Computed values

## single adsorbed tungsten atom on (100)-oriented copper strained 3% in biaxial tension
r2SCAN+rVV10 results
remark: not checked against measurements; the adatom is metastable, as it's lower once it enters or rearranges the surface; functionals disagree on its spin
adatom migration barrier for hopping in the most favourable direction: 0.734 eV
exchange diffusion barrier with a surface atom: 0.332 eV